Computed values

According to GGA-PBEsol, a neutral O vacancy (next to 1 B) in Ba2PbB6O12 (space group R-3) (42-atom cell, from the pure elements) has a defect formation enthalpy ΔH_f of 5.9 eV.
At the HSE06 level, substitutional Pb on the Ge site (Pb(Ge)) (next to 1 Al and 3 Ge) in AlGeP (space group No. 156) (1-in-8 replacement) (remark: doubtful: it includes the strain energy of another functional's geometry) shows an energy of substitution of 1.2 eV.
At the GGA-PBEsol level, an AgVF6(100) slab (space group No. 12) (3.9 Å thick film) shows an average nearest-neighbour interatomic distance of 1.850 Å, a geometric slab thickness excluding atomic radii of 3.322 Å and a minimum interatomic distance of 1.752 Å.
At the EAM (force field) level, Fe3Pt2Pd (space group No. 123) shows an average volume per atom of 13 A^3/atom.
At the r²SCAN level, a neutral vacant P site (Va(P)) (4-fold site) in Ca2Pt7ZnP3 (space group No. 119) (26 atoms per supercell, pure elements as reference) shows a defect formation enthalpy ΔH_f of 3.0 eV.
At the GGA-PBEsol level, substitutional Mo on the Ge site (Mo(Ge)) in MnCo2Ge (space group No. 225) (1-in-8 replacement) shows a D(E) averaged from about 0.4 eV below to about 0.4 eV above E_F of 0.461 states/eV per atom, a spin polarization around the Fermi energy of 34.62 %, a M_tot per cell of 41.99 μB and a maximum spin magnetic moment on a single atom of 3.146 μB.
At the GGA-PBEsol level, a 2D sheet of InGa2V3C3Ge3 (remark: doubtful: the cell and its end members may not have kept one structure) shows a mixing enthalpy ΔH_mix with respect to InVCGe and GaVCGe in the same 2D structure of -9.557 meV/atom.
According to LDA, Tl2ReCl6 (space group No. 225) (remark: not the ground state) has a maximum spin magnetic moment on a single atom of 2.056 μB.
At the GGA-PBEsol level, a neutral vacant Mg site (Va(Mg)) in MgGa2 (space group No. 227) (Ga-rich limit, 48-atom supercell) shows a defect formation enthalpy ΔH_f of 0.6 eV.
According to r²SCAN+SOC, Hf2Zr3N4 (space group No. 164) has a D(E) averaged from about 0.4 eV below to about 0.4 eV above E_F of 0.411 states/eV per atom.
According to HSE06, substitutional Zn on the Ga site (Zn(Ga)) in rock-salt GaTe (space group No. 225) (1-in-27 replacement) (remark: doubtful) has a D(E) averaged from about 0.4 eV below to about 0.4 eV above E_F of 0.404 states/eV per atom.
According to HSE06, a Ba3Lu2O6(101) slab (space group No. 139) (4.2 Å thick film) has an E_vac − E_VBM of 4.8 eV.
At the HLE17 level, a sheet of HfZr2S6 (space group P-31m) (3 layers) shows an electron affinity (EA) of 6.6 eV.
According to r²SCAN+D4, substitutional Sb on the Te site (Sb(Te)) (site 4 of 7) in Cd2Hg4ZnTe7 (space group No. 8) (1-in-21 replacement) has a calculated electronic gap between occupied and empty levels of 0.000 eV.
At the PET-MAD-S 1.6 (machine-learned potential) level, Ag3Sn (space group No. 194) shows a ΔE_f of 0.0 eV atom⁻¹. As measured, Ag3Sn (Pmmn) has a formation enthalpy of -16.8 kJ/mol (298 K).
According to r²SCAN+rVV10, a sheet of W2S3Se (space group Cm) (2 layers) (remark: doubtful) has an E_vac − E_VBM of 5.8 eV.
According to DD-r²SCANH, a neutral vacant S site (Va(S)) (site 6 of 8) in Cd3ZnS4 (space group No. 6) (simulation box of 32 atoms) has a calculated width of the largest electronic gap close to E_F of 2.737 eV and a calculated electronic gap between occupied and empty levels of 2.737 eV.
According to rigid-ion Morse (force field), an orthorhombic BaGeO3(100) slab (9.1 Å thick film) has a γ_surf of 1.0 J/m².
According to r²SCAN+D3(BJ), a 2D sheet of Hf3S2SeTe3 (space group No. 146) (2-layer-thick film) has a cleavage energy of 0.3 J/m².
According to LDA, a (0001) film of MgAg3In3 (about 11 Å thick (on the ordered crystal's own axes)) (remark: doubtful) has a D(E) averaged from about 0.2 eV below to about 0.2 eV above E_F of 0.362 states/eV per atom.
At the SevenNet-0 (machine-learned potential) level, Ag3TeSe3F (space group R3m) shows an incompressibility of 31 GPa.
According to r²SCAN+rVV10, CoNiGe (space group No. 189) has a D(E) averaged from about 0.2 eV below to about 0.2 eV above E_F of 0.882 states/eV per atom.
At the GGA-PBEsol level, Fe4RhPd4 (space group I4/mmm) shows a ΔE_f of 0.0 eV atom⁻¹.
According to GGA-PBEsol, KSeO4F (space group No. 2) has a ΔE_f of -0.9 eV atom⁻¹.